{"compound": "triclinic C12H14N4S2", "space_group": "P-1", "method": "r2SCAN+rVV10 shifted to the HSE06 gap", "refractive index at 589 nm (at 29° from b)": 1.57, "refractive index at 589 nm (at 38° from a)": 1.88, "refractive index at 589 nm (at 13° from c)": 2.04}
{"compound": "monoclinic PtRb2I4Cl2", "space_group": "C2/m", "method": "r2SCAN+rVV10 shifted to the HSE06 gap", "refractive index at 589 nm (nearly perpendicular to the bc plane)": 2.18, "refractive index at 589 nm (at 6° from c)": 2.87, "refractive index at 589 nm (along b)": 3.10}
{"compound": "tetragonal Y2Ba2O5", "space_group": "P4/mmm", "method": "r2SCAN shifted to the HSE06 gap", "refractive index at 589 nm (across c)": 1.95, "refractive index at 589 nm (along c)": 2.00}
{"compound": "orthorhombic ThCuKS3", "space_group": "Cmcm", "method": "r2SCAN shifted to the HSE06 gap", "refractive index at 589 nm (along a)": 2.49, "refractive index at 589 nm (along b)": 2.23, "refractive index at 589 nm (along c)": 2.50}
{"compound": "Ca8Fe5Al3O20", "space_group": "P1", "method": "r2SCAN+U shifted to the HSE06 gap", "refractive index at 589 nm (along a)": 1.93, "refractive index at 589 nm (along c)": 1.94, "refractive index at 589 nm (perpendicular to the ac plane)": 2.04}
{"compound": "monoclinic MnNaRbBr4", "space_group": "P21/m", "method": "r2SCAN+U+rVV10 shifted to the HSE06 gap", "refractive index at 589 nm (along b)": 1.74, "refractive index at 589 nm (at 32° from c)": 1.76, "refractive index at 589 nm (at 49° from a)": 1.76}
{"compound": "Li2Mn2Br7", "space_group": "C2/m", "method": "r2SCAN+U+rVV10 shifted to the HSE06 gap", "refractive index at 589 nm (at 21° from a)": 0.94, "refractive index at 589 nm (at 15° from b)": 1.35, "refractive index at 589 nm (at 27° from c)": 1.69}
{"compound": "triclinic C14H14Cl2N2OZn", "space_group": "P-1", "method": "r2SCAN+rVV10 shifted to the HSE06 gap", "refractive index at 589 nm (at 23° from a)": 1.61, "refractive index at 589 nm (at 44° from c)": 1.91, "refractive index at 589 nm (at 38° from b)": 2.50}
{"compound": "triclinic ReInSr2N4", "space_group": "P-1", "method": "r2SCAN shifted to the HSE06 gap", "refractive index at 589 nm (at 47° from c)": 2.76, "refractive index at 589 nm (at 43° from c)": 2.85, "refractive index at 589 nm (at 44° from b)": 3.02}
{"compound": "tetragonal BiCa2Cs2As", "space_group": "P4mm", "method": "r2SCAN+rVV10 shifted to the HSE06 gap", "refractive index at 589 nm (across c)": 3.08, "refractive index at 589 nm (along c)": 3.10}
{"compound": "Li4Ca(BO3)2", "space_group": "Pnnm", "method": "r2SCAN shifted to the HSE06 gap", "refractive index at 589 nm (along a)": 1.64, "refractive index at 589 nm (along b)": 1.62, "refractive index at 589 nm (along c)": 1.57}
{"compound": "monoclinic LiCuSO5H", "space_group": "P21/m", "method": "r2SCAN shifted to the HSE06 gap", "refractive index at 589 nm (at 42° from c)": 1.56, "refractive index at 589 nm (at 37° from a)": 1.63, "refractive index at 589 nm (along b)": 1.65}
{"compound": "tetragonal TiP2S8", "space_group": "P-4n2", "method": "r2SCAN+rVV10 shifted to the HSE06 gap", "refractive index at 589 nm (across c)": 2.64, "refractive index at 589 nm (along c)": 2.55}
{"compound": "orthorhombic CaBi2O10P2", "space_group": "Fdd2", "method": "r2SCAN shifted to the HSE06 gap", "refractive index at 589 nm (along a)": 2.01, "refractive index at 589 nm (along b)": 1.97, "refractive index at 589 nm (along c)": 1.92}
{"compound": "tetragonal AuFr5PoO2", "space_group": "P4/mmm", "method": "r2SCAN+rVV10 shifted to the HSE06 gap", "refractive index at 589 nm (across c)": 2.11, "refractive index at 589 nm (along c)": 2.23}
{"compound": "orthorhombic Gd3O4Br", "space_group": "Cmcm", "method": "r2SCAN shifted to the HSE06 gap", "refractive index at 589 nm (along a)": 2.00, "refractive index at 589 nm (along b)": 1.99, "refractive index at 589 nm (along c)": 2.00}
{"compound": "Cs2Sn3Sb2S10", "space_group": "P21/c", "method": "r2SCAN+rVV10 shifted to the HSE06 gap", "refractive index at 589 nm (at 6° from a)": 2.53, "refractive index at 589 nm (along b)": 2.57, "refractive index at 589 nm (nearly perpendicular to the ab plane)": 2.62}
{"compound": "orthorhombic C4H5NO3", "space_group": "P212121", "method": "r2SCAN+rVV10 shifted to the HSE06 gap", "refractive index at 589 nm (along a)": 1.70, "refractive index at 589 nm (along b)": 1.59, "refractive index at 589 nm (along c)": 1.72}
{"compound": "rhombohedral Li2O2 (dilithium peroxide)", "space_group": "R3m", "method": "r2SCAN shifted to the HSE06 gap", "refractive index at 589 nm (across c)": 1.54, "refractive index at 589 nm (along c)": 1.92}
{"compound": "Sr4TaVO8", "space_group": "Cmmm", "method": "r2SCAN+U shifted to the HSE06 gap", "refractive index at 589 nm (along a)": 2.04, "refractive index at 589 nm (along b)": 2.02, "refractive index at 589 nm (along c)": 2.05}
{"compound": "trigonal HfAl2Sr3O8", "space_group": "P-3m1", "method": "r2SCAN shifted to the HSE06 gap", "refractive index at 589 nm (across c)": 1.83, "refractive index at 589 nm (along c)": 1.87}
{"compound": "tetragonal PtCs4S", "space_group": "P4/mmm", "method": "r2SCAN shifted to the HSE06 gap+SOC", "refractive index at 589 nm (across c)": 2.32, "refractive index at 589 nm (along c)": 2.30}
{"compound": "rhombohedral Ac3HoK4S8", "space_group": "R-3m", "method": "r2SCAN+rVV10 shifted to the HSE06 gap", "refractive index at 589 nm (across c)": 2.22, "refractive index at 589 nm (along c)": 2.10}
{"compound": "orthorhombic Ba4SeCl6", "space_group": "Imm2", "method": "r2SCAN+rVV10 shifted to the HSE06 gap", "refractive index at 589 nm (along a)": 1.90, "refractive index at 589 nm (along b)": 1.92, "refractive index at 589 nm (along c)": 1.93}